{"formula": "tetragonal mercury zinc telluride (HgZnTe2)", "sg": "I-42d", "xc": "r2SCAN with spin-orbit coupling", "signed inversion gap at the r2SCAN level (positive if normal, negative if inverted) [eV]": 0.37}
{"formula": "cubic calcium cobalt germanide (Ca3Co4Ge4)", "sg": "I-43m", "xc": "r2SCAN meta-GGA", "V/N [Å3/atom]": 17.5}
{"formula": "trigonal barium magnesium telluride (Ba4Mg21Te5)", "sg": "P321", "case": "wavelength: 633, thickness: 10", "xc": "r2SCAN+rVV10, for the best-conducting or the mean polarisation", "lowest plasmon energy for the most conductive or the average polarisation [eV]": 10.55}
{"formula": "FeSi", "sg": "Pm-3m", "xc": "r2SCAN meta-GGA", "electrical resistivity at 300 K [μΩ·cm]": 12.4}